DFT results

When tetragonal SrAu8Zn4 in I4/mmm, no. 139 is calculated with r2SCAN, the cell volume per atom is 18 A^3/atom.
We ran r2SCAN on triclinic Rb2CuPu3O12 in P-1, no. 2 and found that its magnetic moment on the copper atom is -0.62 μB.